Calculated properties

According to PBEsol, the band of the wag of CH2 bonded to two C (mixed with the wag of CH2 bonded to C and N; bend of OH bonded to Si; the higher in wavenumber of 2 such; one mode per cell) at the reacting site after the step O-H* + SiMe3(NC4H8) → O-SiMe2(NC4H8)* + CH4 on OH-terminated α-cristobalite SiO2(101) with 4.9 single Si-OH groups per nm² (1.6 nm² cell) (remark: not checked against measurements; the product may have lower forms; rough, from few k-points) has an infrared intensity (per cell, summed over both in-plane directions) of 0.5 km/mol.